Calculations on the product complex of the gas-phase ligand exchange MoH(O)2Br + SiH4 → MoH2(O)2 + SiH3Br (singlet) with ωB97X-D3(BJ) yield a d(Mo–Br) for the bond broken by the reaction of 2.75 Å, a Mayer bond order for the molybdenum–bromine bond that undergoes cleavage in the reaction of 0.45, a d(Si–H) for the bond broken by the reaction of 2.62 Å, a Mayer bond order for the silicon–hydrogen bond that undergoes cleavage in the reaction of 0.03, a Mo–H separation for the bond created by the reaction of 1.72 Å and a Mo–H Mayer BO (bond made in the reaction) of 0.88.